Computed values

Formula, System, Theory, Remark, Result
reaction Mo((CH3)3CNH)(NH2)* → Mo((CH3)3CNH2)(NH)* on Mo/N-terminated β-Mo2N(001), -, RPBE//rev-vdW-DF2, this method puts whole depositions too far uphill; the program warned about an electronic state, "reaction energy relative to isolated adsorbed species, without coadsorbate interactions 0.60 eV"
"2×1-reconstructed Si(001) with unrebonded SB steps, otherwise H-terminated", "reaction PH2* + H* → PH* + H2(g) (elimination from an adsorbed fragment; the group's H leaves with the other site's H, and its P atom bonds to that site) at two neighbouring atoms of a step's edge (Si-PH2 and Si-H), 4.73 nm² cell", HSE06-D3(BJ)//r2SCAN+rVV10 with a CCSD(T) cluster correction, not checked against measurements, "reaction energy ΔEr to the isolated products 1.24 eV; reaction energy ΔE before by-product desorption, products adsorbed 1.18 eV; desorption energy of the volatile product 0.07 eV"
bare Cu(111), "reaction C2H5S* → C2H5* + S* at a full inhibitor layer of ethanethiol (bound by EtSH → C2H5S* + ½ H2; 6.1 per nm²), 1.48 nm² cell", RPBE//r2SCAN+rVV10, r2SCAN+rVV10 missed its lab check on layers' densities and losses; the products may lie far above their lowest places, reaction energy excluding product desorption 0.64 eV
a-Si3N4 with an areal density of 4.3 per nm² for NH2 and 4.3 per nm² for NH, "reaction N-H* + TaCl5 → N-TaCl4* + HCl, 1.16 nm² cell", ωB97M-V//r2SCAN+rVV10, not checked against measurements; its edge-sharing tetrahedra may be unusually reactive; one patch of a glass that a learned potential made; the adsorbed by-product has given its proton to another atom; the slab has a lower form, "reaction energy to the adsorbed products, relative to the separated reactants -1.44 eV; ΔE_des (gaseous product) 0.48 eV"
surface reaction NH3* → NH2* + H* over Rh(111) in the presence of 1.3 adsorbed acac groups per nm², "1.57 nm² cell, acac: acetylacetonate", rev-vdW-DF2, not checked against measurements, "reaction energy relative to isolated adsorbed species, without coadsorbate interactions 0.26 eV"
O2(ads) → 2 O(ads) on Cp-covered Ru(0001) (1.3 Cp nm⁻²), 1.59 nm² cell, rev-vdW-DF2, not checked against measurements; an adsorbed state may be short-lived; it may split as it lands, "reaction energy relative to isolated adsorbed species, without coadsorbate interactions -3.70 eV"
reaction Ta(N(CH3)2)2(NH)* → Ta(HN(CH3)2)(N(CH3)2)N* on N-terminated ε-TaN(10-11), -, RPBE//rev-vdW-DF2, this method puts whole depositions too far uphill, "reaction energy relative to isolated adsorbed species, without coadsorbate interactions 0.63 eV"
otherwise H-covered (11-20) surface of 4H-SiC, "reaction PH2* → PH* + H* (decomposition of an adsorbed fragment; the group's H moves to a surface C atom that is bonded to its site) at two bonded surface atoms (Si-PH2 and bare C), 1.07 nm² cell", ωB97M-V//r2SCAN+rVV10, not checked against measurements, energy of reaction -0.93 eV
formation of C* and CCCCC* from open-chain C6* on the Si-terminated Mo3Si(110) slab, chain-C6: a chain of bare carbon atoms, optB88-vdW//rev-vdW-DF2, not checked against measurements, "reaction energy relative to isolated adsorbed species, without coadsorbate interactions 0.50 eV"
the reaction NH3* + Br* → NH2* + HBr* on Si-terminated NbSi2(10-12), -, rev-vdW-DF2, not checked against measurements, "reaction energy relative to isolated adsorbed species, without coadsorbate interactions 0.93 eV"
Al(C2H5)3(ads) + TiI4(ads) → Al(C2H5)3I(ads) + TiI3(ads) on Al-terminated γ-TiAl(110), -, optB88-vdW//rev-vdW-DF2, "this method puts whole depositions too far uphill; an adsorbed state has a lower form, perhaps behind a barrier", "reaction energy relative to isolated adsorbed species, without coadsorbate interactions -1.27 eV"
dissociation of adsorbed SiHCl2 into SiCl2* and H* on Si-terminated t-MoSi2(112) (tetragonal), -, r2SCAN+rVV10//rev-vdW-DF2, not checked against measurements, "reaction energy relative to isolated adsorbed species, without coadsorbate interactions -0.31 eV"